Q: What does CCSD(T)//ωB97X-D3(BJ) give for the gas-phase ion-pair formation e⁻ + EtOH → OEt⁺ (rearranged) + H⁻ + e⁻ (parent molecule: ethanol) (remark: not checked against measurements)?
A: The thermochemical threshold energy at 0 K is 10.02 eV.

Q: What does r²SCAN give for interstitial N at the Si-terminated NiSi2(111)/Si-terminated 3C-SiC(111) coincidence interface (most favourable interstitial site, a single solute atom per 1.13 nm², 9:13 in-plane cell ratio, misoriented by 13.9°, SiC strained 2.9%/2.9%) (remark: not checked against measurements; an idealized interface, with no sites tried inside the SiC)?
A: The segregation energy from an interstitial site in bulk NiSi2 (negative if bound) is -1.96 eV.

Q: What does ωB97X-D3(BJ) give for gaseous AsEt2⁺ (singlet, cation of: diethylarsenic)?
A: The Hirshfeld charge on the As atom is 0.51 e, the least positive Hirshfeld charge on one ethyl ligand is 0.14 e and the most positive Hirshfeld charge on one ethyl ligand is 0.34 e.

Q: What does r²SCAN give for Hf on Si's site next to a vacancy of Si in alpha-quartz SiO2 (P3221) (charge 0, atom: Hf with 6 O at 1.89 to 2.77 Å, part of the defect)?
A: The Bader charge of Hf (ground state) is 2.65 e.